CrRh [Pmma], at 6 GPa by r2SCAN -> longest center-to-vertex distance in the Cr coordination polyhedron 2.706 angstrom, change in cell volume -2.025 %
NaCrTiS₄ [Cm, monoclinic], at 5 GPa by HSE06 -> longest center-to-vertex distance in the Cr coordination polyhedron 2.404 angstrom, change in cell volume -9.357 %
Cr₂Ta₂C₃ [C2/m, monoclinic], +2% equibiaxial strain in (010) by r2SCAN -> longest center-to-vertex distance in the Cr coordination polyhedron 2.005 angstrom, (010) out-of-plane strain -0.981 %